First-principles data

| Formula | Case | Theory | Remark | Isotropic ⁷³Ge hyperfine constant [MHz] | ⁷³Ge anisotropic hf coupling A_aniso (A∥ = A_iso + 2A_aniso) [MHz] |
|---|---|---|---|---|---|
| germanium-I | C_Ge-Va_Ge complex, at the measured lattice, charge -1, spin 1/2, about Cs symmetry, nucleus: Ge with 4 Ge at 2.45 Å, 6.42 Å from the atom with the most spin, mean of 2 alike | r²SCAN on HSE06 geometries | sensitive to the k-mesh; the isotropic part lacks core polarization | -2.17 | -0.63 |